Be3Mg5S6Se2 (space group P3m1) by M06-SX → calculated band gap 3.7 eV